crystal; case; theory; remark; solute binding energy relative to a substitutional site in bulk NiSi, negative if bound [eV]
NiSi (MnP-type), (011) twin boundary, Mg on Si site; substituting for Si 2.0 Å from the boundary plane, one solute atom per 0.66 nm²; r2SCAN meta-GGA; not checked against measurements; 0.18